Calculated properties

BaSiF6 (Fm-3m), (110) surface, 15.1 Å film by HSE06 hybrid DFT => CBM depth below vacuum 1.96 eV
Nb8V2Mo (C2/m, #12), (100) face, 22.6 Å thick film by r2SCAN meta-GGA => ⟨dNN⟩ 2.697 Å, extent of the slab's atomic coordinates along the surface normal 21.31 Å, smallest interatomic separation 2.435 Å
ScNiF5 (C2/c), neutral He interstitial, 28-atom cell, from the pure elements by HSE06 hybrid DFT (remark: not the ground state; doubtful: it includes the strain energy of another functional's geometry) => formation enthalpy 0.48 eV
La5AgZn4, (110) film, film thickness ~8 Å by DFT (PBEsol) => a-axis length 5.255 Å, lattice constant b 18.38 Å, ⟨dNN⟩ 3.121 Å, vertical height h between the lowest and highest atoms 5.228 Å
La4N2Se3 (C2/c), Ge substituting for N, 12.5% Ge by HSE06 hybrid DFT (remark: doubtful) => computed widest DOS gap near the Fermi level EF 0.948 eV
Zr3PtPd2Zn3 (P31m, #157), substitutional Ag impurity at the Pd site, site fraction 1/6 by DFT (PBEsol) => density of electronic states g(E) within roughly 0.4 eV on either side of the Fermi level 0.709 states/eV per atom
HfRu2FeC (P4/mmm), neutral Hf vacancy, 30-atom cell by DFT (PBEsol) => density of electronic states g(E) within roughly 0.4 eV on either side of the Fermi level 0.767 states/eV per atom, spin polarization around the Fermi energy -20.07 %, net spin magnetization integrated over the cell 2.452 μ_B, largest atomic spin magnetic moment 0.575 μ_B
MnP-type platinum silicide by DFT-LDA => density of electronic states g(E) within roughly 0.4 eV on either side of the Fermi level 0.255 states/eV per atom